DFT (r2SCAN) run on KRhTe2 in R-3m finished: CBM effective mass = 0.25 m₀
DFT (PBEsol) run on Ba2GeO4 in I4/mmm, +2% uniaxial strain along [001] finished: calculated Eg (direct) = 2.841 eV
PET-OMat-S (machine-learned potential) run on MnGaGe in P4/nmm, +0.75% shear strain between [110] and [001] (remark: without LO-TO splitting) finished: highest phonon wavenumber at q = 0 (without LO–TO splitting) = 261 1/cm
MACE-MPA-0 (machine-learned potential) run on BaMg₂Cu₂ in I4/mmm finished: minimum optical phonon frequency ω_min at the Γ point (imaginary modes negative) = 90.55 1/cm
DFT (r2SCAN) run on Nb₃Mo₅ in C2 finished: dimensionless electron–phonon coupling λel-ph = 0.268, mean free path le of conduction electrons at 300 K = 16.09 nm
PET-OMAD-S (machine-learned potential) run on ZrAl₂Si in I4/mmm finished: formation energy = -0.54 eV/atom
HSE12 run on zinc metatitanate in Cmc2₁ finished: calculated Eg (direct) = 4.663 eV; vs observed: ZnTiO3 (R-3): band gap 3.1 eV
SevenNet-0 (machine-learned potential) run on Mg₄CuAg₂ in R3̄m finished: volume per atom = 19.4 Å³ per atom
DFT (PBEsol) run on Mn₂PtNi₉ in P3̄m1 finished: net magnetic moment μ = 0.98 Bohr magnetons per atom
DFT-LDA run on Ni₆BiSb in Cmmm (remark: doubtful: it includes the strain energy of another functional's geometry) finished: formation energy = -0.01 eV/atom
r²SCAN+D3(BJ) run on ScSb2Se2S2Br in C2/m, -2% uniaxial strain along [010] finished: distance from Se to its farthest first-shell neighbor = 2.711 Å, average strain perpendicular to the loading direction = 0.853 %
DFT (r2SCAN) run on Ba₂OsBiO₆ in R3̄, uniaxial strain ∥ [11̄00]: +1.5%, transverse dimensions constant (remark: not the ground state) finished: net magnetic moment μ = 0.30 Bohr magnetons per atom
rVV10 run on CaIrB in P-6m2 finished: formation energy = -0.56 eV/atom
OFR2 run on Cr3Al in Fm-3m (remark: doubtful) finished: net magnetic moment μ = 0.74 Bohr magnetons per atom
GW (G0W0@r²SCAN) run on ordered Ge₀.₂Si₀.₈ in I4̄m2, at p = 1.5 GPa finished: calculated Eg (direct) = 1.122 eV
PET-OMAD-S (machine-learned potential) run on LaIrAl5 in P4/mmm finished: elastic modulus C44 = 63.53 GPa, Poisson's ratio νH in the Hill approximation = 0.232, vL (polycrystal) = 5.530 km/s, transverse elastic wave velocity in the polycrystal = 3.265 km/s, θD^el = 404.4 K
r²SCAN+D4 run on Al₈NP₇ in P4̄m2 finished: CBM effective mass = 0.30 m₀
SevenNet-l3i5+D3(BJ) (machine-learned potential) run on Cs₃TeO₄F in P4̄3m finished: formation energy = -1.76 eV/atom
DFT (PBEsol) run on Sr3Ag2Zn2P4 in P-3m1 finished: formation energy = -0.73 eV/atom
PET-OMat-S (machine-learned potential) run on Sn3Ge6Si in R3m (remark: without LO-TO splitting) finished: highest phonon wavenumber at q = 0 (without LO–TO splitting) = 358 1/cm
DFT (r2SCAN) run on BaAlNiGe₂ in F222 (remark: doubtful: it relaxed to a cell whose proportions differ from the given one's by over 8%) finished: volume per atom = 21.3 Å³ per atom
r²SCAN+SOC run on Ta2NbWRu2 in Cmmm finished: density of states N(E) averaged over approximately EF ± 0.2 eV = 0.638 states/eV per atom
MACE-MPA-0 (machine-learned potential) run on Sr₂IrRuFe₂Si₄ in C222 finished: volume per atom = 17.8 Å³ per atom
DFT (r2SCAN) run on ordered GaAs₀.₆Sb₀.₄ in Imm2 finished: lattice parameter a = 4.146 Å, unit-cell parameter b = 20.73 Å, c = 5.832 Å, D_calc = 5.412 g cm⁻³, average distance from each atom to its closest neighbor = 2.489 Å